Computed values

Within harmonic transition-state theory on optB88-vdW//rev-vdW-DF2, the reaction Ti(N(CH3)2)3(Cp)* → Ti(N(CH3)2)2(Cp)* + N(CH3)2* on Si-terminated C54-TiSi2(111) precovered with 7.7 CH3 per nm² (1.82 nm² cell) (remark: the same calculation in rev-vdW-DF2 missed its lab check on clean surfaces' barriers; the surface itself rearranges; an adsorbed state may be short-lived; the barrier may be too high, as the path starts above the reactants' lowest state; the layer rearranges into a higher form than its reference, and a lower one may exist; may be too fast, as any rise to the separated fragments isn't counted) is found to have a log10(k<sub>1</sub>/s⁻¹), forward step, T = 200 °C of -12.2, a log10(k<sub>1</sub>/s⁻¹), forward step, T = 300 °C of -8.0 and a log10(k<sub>1</sub>/s⁻¹), forward step, T = 400 °C of -5.1. Within harmonic transition-state theory on RPBE//rev-vdW-DF2, bromine transfer from SiH<sub>3</sub>Br* to the Sc/Si-terminated ScSi(010) surface (c < a < b axis convention) to give SiH<sub>3</sub>* and Br* (remark: the saddle has no imaginary mode on a rigid slab; it probably has a faster way to split; the saddle is mainly another motion than the bond's breaking) is found to have a log10(k<sub>1</sub>/s⁻¹), forward step, T = 200 °C of 11.9, a log10(k<sub>1</sub>/s⁻¹), forward step, T = 300 °C of 12.0, a log10(k<sub>1</sub>/s⁻¹), forward step, T = 400 °C of 12.0, a log10 of the reverse reaction rate per site in s⁻¹ at unit coverages and 300 °C of -0.7 and a log10 of the reaction probability per gas-surface collision at 300 °C of 0.0.